{"compound": "Si₂=N• dangling bond with added F near the polar-face Si3N4/Al0.25Ga0.75N interface", "system": "interface 1, a-Si3N4 on the metal face of Al0.25Ga0.75N(0001), 3.3 Å into the Si3N4", "method": "HISS", "remark": "one site in one model; shallow levels aren't counted; a lower structure may be missing; the passivant doesn't stay bonded at the defect; the defect moves or rebonds away from this site; a nearby site is lower; a lower state of another sort isn't counted", "q(E_F = E_VBM), Al0.25Ga0.75N [e]": 0.00, "thermodynamically stable charge state at E_F = E_CBM in Al0.25Ga0.75N [e]": -2}